{"compound": "Mg-substituted wurtzite ZnO (75% cation-site substitution)", "system": "stress-free, one quasi-random Mg36Zn12O48 cell, lowest unconstrained path found for polarization reversal in 48 formula units", "method": "r2SCAN+rVV10", "remark": "not checked against measurements; the path passes a structure below both polar states; its saddle is one of uniform reversal", "polarization switching barrier [meV per formula unit]": 11.7}
{"compound": "yttrium- and titanium-doped Pca2_1 Hf0.5Zr0.5O2 with the two dopants on 12.5% and 6.25% of the cation sites respectively and 3.12% of the O sites vacant for charge compensation", "system": "stress-free, one quasi-random Hf13Zr13Y4Ti2O62 cell, uniform polarization reversal with oxygen crossing the cation planes, through Pbcm", "method": "DFT-LDA", "remark": "not checked against measurements", "polarization switching barrier [meV per formula unit]": 149.2, "energy of the polarization-reversed state with respect to the starting state, for a fixed dopant arrangement [meV per formula unit]": 39.1, "spontaneous polarisation along c, taken as half the switched charge [μC cm⁻²]": 71.1}
{"compound": "gadolinium- and cerium-doped Pca2_1 ZrO2 with the two dopants on 6.25% and 3.12% of the cation sites respectively and 1.56% of the O sites vacant for charge compensation", "system": "stress-free, one quasi-random Zr29Gd2CeO63 cell, lowest unconstrained path found for polarization reversal in 32 formula units", "method": "r2SCAN+rVV10", "remark": "not checked against measurements", "polarization switching barrier [meV per formula unit]": 27.4}
{"compound": "Y-substituted wurtzite GaN (8.33% cation-site substitution)", "system": "(0001) film at -3% biaxial strain, one quasi-random Ga44Y4N48 cell, lowest unconstrained path found for polarization reversal in 48 formula units", "method": "DFT-LDA", "remark": "not checked against measurements", "polarization switching barrier [meV per formula unit]": 110.0}
{"compound": "wurtzite Al0.67Sc0.33N with Y on 8.33% of the cation sites", "system": "(0001) film at -1% biaxial strain, one quasi-random Al28Sc16Y4N48 cell, lowest unconstrained path found for polarization reversal in 48 formula units", "method": "r²SCAN", "remark": "not checked against measurements", "polarization switching barrier [meV per formula unit]": 66.7}
{"compound": "polar orthorhombic ZrO2 (space group Pca2_1) with 6.25% of the cations replaced by In and 6.25% by Nb", "system": "stress-free, one quasi-random Zr28In2Nb2O64 cell, uniform polarization reversal through the tetragonal structure", "method": "r²SCAN", "remark": "not checked against measurements", "polarization switching barrier [meV per formula unit]": 35.3, "energy of the polarization-reversed state with respect to the starting state, for a fixed dopant arrangement [meV per formula unit]": -0.8, "spontaneous polarisation along c, taken as half the switched charge [μC cm⁻²]": 51.2}
{"compound": "Y-substituted polar orthorhombic ZrO2 with Y on 6.25% of cation sites and 1.56% of the O sites vacant to compensate it", "system": "(001) film at -3% biaxial strain, one quasi-random Zr30Y2O63 cell, uniform polarization reversal with the polar and spacer layers swapping roles", "method": "r2SCAN+rVV10", "remark": "not checked against measurements", "polarization switching barrier [meV per formula unit]": 39.7, "energy of the polarization-reversed state with respect to the starting state, for a fixed dopant arrangement [meV per formula unit]": 24.8, "spontaneous polarisation along c, taken as half the switched charge [μC cm⁻²]": 56.2}
{"compound": "(Ca, Si)-codoped w-AlN with Ca on 8.33% and Si on 8.33% of cation sites", "system": "(0001) film at -1% biaxial strain, one quasi-random Al40Ca4Si4N48 cell, uniform polarization reversal through the layered hexagonal structure", "method": "GGA-PBEsol", "remark": "not checked against measurements", "polarization switching barrier [meV per formula unit]": 498.3, "energy of the polarization-reversed state with respect to the starting state, for a fixed dopant arrangement [meV per formula unit]": 1.5, "spontaneous polarisation along c, taken as half the switched charge [μC cm⁻²]": 136.5}
{"compound": "Gd-substituted polar orthorhombic ZrO2 with Gd on 6.25% of cation sites and 1.56% of the O sites vacant to compensate it", "system": "(001) film at 0% biaxial strain, one quasi-random Zr30Gd2O63 cell, uniform polarization reversal through the tetragonal structure", "method": "DFT-LDA", "remark": "not checked against measurements", "polarization switching barrier [meV per formula unit]": 24.9, "energy of the polarization-reversed state with respect to the starting state, for a fixed dopant arrangement [meV per formula unit]": 15.8, "spontaneous polarisation along c, taken as half the switched charge [μC cm⁻²]": 49.5}
{"compound": "orthorhombic Pca2₁ HfO2 with Ce on 12.5% of cation sites, the dopants ordered in consecutive neighbouring cation planes perpendicular to the polar phase's b axis", "system": "stress-free, Hf28Ce4O64 cell, uniform polarization reversal with the polar and spacer layers swapping roles", "method": "r2SCAN+rVV10", "remark": "not checked against measurements; another path to the same state is lower", "polarization switching barrier [meV per formula unit]": 72.0}
{"compound": "ferroelectric HfO2 (space group Pca2_1) with aluminum on 12.5% of the cation sites filling contiguous a-normal cation layers in succession and compensated by vacancies on 3.12% of the oxygen sites", "system": "stress-free, Hf28Al4O62 cell, uniform polarization reversal with the polar and spacer layers swapping roles", "method": "r2SCAN+rVV10", "remark": "not checked against measurements", "polarization switching barrier [meV per formula unit]": 42.8, "energy of the polarization-reversed state with respect to the starting state, for a fixed dopant arrangement [meV per formula unit]": 17.8, "spontaneous polarisation along c, taken as half the switched charge [μC cm⁻²]": 37.7}
{"compound": "Mg-substituted wurtzite ZnO (50% cation-site substitution)", "system": "(0001) film at -3% biaxial strain, one quasi-random Zn24Mg24O48 cell, lowest unconstrained path found for polarization reversal in 48 formula units", "method": "r2SCAN+rVV10", "remark": "not checked against measurements", "polarization switching barrier [meV per formula unit]": 68.7}